DFT results

Within r2SCAN+rVV10, the reaction Mo(CO)6 → Mo(CO)5* + CO (neutral ligand's displacement) on α-cristobalite SiO2(101) with 4.9 single Si-OH groups per nm² (1.63 nm² surface cell) is found to have a product-state bond length of the newly formed Mo–O bond of 2.33 Å.